When an ultrathin sheet of VP₂S₆ [R3, No. 146] (2 layers) is calculated with rVV10, the work function is 5.9 eV. We ran optB88-vdW on Ti₅WGe₂Si₂ [Cmmm, No. 65] (remark: doubtful: it includes the strain energy of another functional's geometry) and found that its energy of formation is -0.3 eV/atom. We ran DFT (LDA) on the (110) face of HfS (hafnium monosulfide) [I4₁md, No. 109] (3.6 Å film) (remark: doubtful: it includes the strain energy of another functional's geometry) and found that its surface energy is 2.1 J/m2. We ran DFT-HSE06 on Mg substituting for Ti in Ti₃Sn [Pm3̄m, No. 221] (1 in 24) and found that its density of states within about 0.4 eV of the Fermi level is 0.891 states/eV per atom. We ran OFR2 on Y₃Ir₂NiAl₃ [P6̄2m, No. 189] and found that its density of states within about 0.2 eV of the Fermi level is 0.613 states/eV per atom. When Ag substituting for Mg in BaMgBiF [P4/nmm, No. 129] (1 in 8) is calculated with r2SCAN+rVV10, the largest spin moment on one atom is 0.112 μB. We ran DFT-r2SCAN on MnIrCoPb [Imm2, No. 44] and found that its density of states within about 0.4 eV of the Fermi level is 0.388 states/eV per atom, its spin polarisation near the Fermi level is 15.42 %, its shear modulus (Hill average) is 50.34 GPa, its Young's modulus (Hill average) is 136.4 GPa, its largest spin moment on one atom is 3.839 μB and its Poisson's ratio (Hill average) is 0.355. We ran DFT-PBEsol on the (110) face of Ni₃InAl₂ [P4/mmm, No. 123] (4.1 Å film) and found that its work function is 4.7 eV. When Si substituting for Al (next to 4 Al and 8 Ti) in Ti₃TaAl₄ [P4/mmm, No. 123] (1 in 16) is calculated with DFT-PBEsol, the density of states within about 0.4 eV of the Fermi level is 0.745 states/eV per atom. When Zn substituting for Ag in AgAuTe [C2/m, No. 12] (1 in 8) is calculated with DFT-PBEsol, the lattice constant a is 7.453 Å, the lattice constant b is 6.635 Å, the lattice constant c is 5.661 Å, the mean distance from the doped site to its 8 nearest neighbours is 2.808 Å and the change in volume per atom is -0.449 %. When MgMnIn₄S₈ [R3m, No. 160] is calculated with SCAN+rVV10 (remark: not the ground state), the largest spin moment on one atom is 4.414 μB. We ran PET-OMat-S (machine-learned potential) on the (100) face of Y₂InSn₂ [P4/mbm, No. 127] (3.9 Å film) and found that its surface energy is 0.8 J/m2. We ran DFT-HSE06 on the (001) surface of Na4LiI5 [Immm] (11.2 Å film) and found that its surface energy is 0.2 J/m2. We ran r2SCAN+D3(BJ) on the (010) face of SnZrS₃ [Pnma, No. 62] (3.7 Å film) and found that its electron affinity is 4.2 eV. We ran DFT-r2SCAN on Fe₄PdNi₅ [Pmmm, No. 47] and found that its volume is 12 Å³/atom. When Mn substituting for Mo in TiNbMo [P3m1] (1 in 9) is calculated with DFT-HSE06, the density of states within about 0.4 eV of the Fermi level is 0.817 states/eV per atom. We ran DFT-PBEsol on a neutral Ti vacancy in TiNi2Al [P63/mmc] (32-atom cell) and found that its density of states within about 0.4 eV of the Fermi level is 0.733 states/eV per atom. When In substituting for Sn (site 2 of 3) in CaPd₆Sn₆ [C2/m, No. 12] (1 in 12) is calculated with DFT-r2SCAN, the density of states within about 0.4 eV of the Fermi level is 0.400 states/eV per atom. When a (110)-oriented film of Sr₂PdCuAs₄ (about 8 Å thick (on the ordered crystal's own axes), with Ni for the outermost Pd) is calculated with DFT-r2SCAN, the calculated band gap is 0.0 eV. When a neutral vacancy on the Hf sublattice in HfMn₄Al [F4̄3m, No. 216] (24-atom cell) is calculated with DFT (LDA), the density of states within about 0.4 eV of the Fermi level is 1.325 states/eV per atom, the spin polarisation near the Fermi level is 7.14 % and the largest spin moment on one atom is 0.387 μB. When the (100) face of Nb₂Co₂In [P4/mbm, No. 127] (10.5 Å film) is calculated with vdW-DF (remark: doubtful: it includes the strain energy of another functional's geometry), the surface energy is 2.0 J/m2. We ran AM05 on a neutral vacancy on the Ti sublattice in TiAu₂Sn [P4/mmm, No. 123] (32-atom cell, from the pure elements) (remark: doubtful: it includes the strain energy of another functional's geometry) and found that its defect formation energy is 1.6 eV. When Ir₂Ni₅Pt₇Ag₂ [I4̄2m, No. 121] is calculated with HSE03 (remark: doubtful), the density of states within about 0.4 eV of the Fermi level is 0.497 states/eV per atom and the largest spin moment on one atom is 1.135 μB. When Ga substituting for In (next to 3 Pd, 2 Pt and 6 Ti) in Ti₂PtPdIn₂ [P6̄m2, No. 187] (1 in 12) is calculated with DFT-HSE06, the density of states within about 0.4 eV of the Fermi level is 0.484 states/eV per atom.